First-principles data

formula, system, method, remark, "infrared intensity (per cell, field normal to the surface) [km/mol]"
low-cristobalite SiO2(101) (single-silanol coverage: 4.9 nm⁻²), "band of the rock of CH3 bonded to C (mixed with the C-C stretch of CH3 bonded to C; the 3rd highest in wavenumber of 5 such; 4 modes per cell) at the reacting site after the step O-SiMe3* + [AlMe2(OiPr)]2 → O-Al2Me3(OiPr)2* + SiMe4 (earlier: SiMe3(NMe2) binds at O-H and loses NMe2 as HNMe2), supercell cross-section 1.6 nm²", DFT (PBEsol), not checked against measurements; the product may have lower forms, 23